First-principles data

r²SCAN on HSE06 geometries predicts that C on O's site next to S on O's site in monoclinic HfO2 (P21/c) (charge -1, spin 1/2, on the O site with 4 Hf at a mean 2.20 Å and the O site with 3 Hf at a mean 2.08 Å, about C1 symmetry, nucleus: C with 4 Hf at 2.17 to 2.26 Å and 1 S at 2.39 Å, part of the defect and with the most spin) (remark: this charge is never the stable one) has an integrated spin magnetization in the atom's Voronoi volume of 0.494 electrons.